DFT results

At the LAK ΔSCF on r²SCAN geometries level, a Zn atom (neighbours O at 1.90, 1.96 and 2.10 Å; H at 1.72 Å; nearest metal Zn at 2.94 Å; 1.72 Å from the defect) at an O vacancy holding one H (charge -1; as H on metal; the missing O was bonded to 3 In and 1 Zn; nearest metals In at 2.1 Å, Zn at 2.3 Å, In at 2.5 Å, In at 2.8 Å and Ga at 3.0 Å) in InGaZnO4 with an amorphous structure (remark: not checked against measurements; a learned potential made the glass; it may ionize in a larger cell; metals trap two of the electrons, and in HSE06 such forms are almost never as stable as charge +1; includes a lasting rearrangement of the glass; without the cell's charged background, about 0.2 eV higher per unit of positive charge) shows a Zn 2p core-level shift (CLS) from the mean Zn binding energy in the pristine film of 0.24 eV.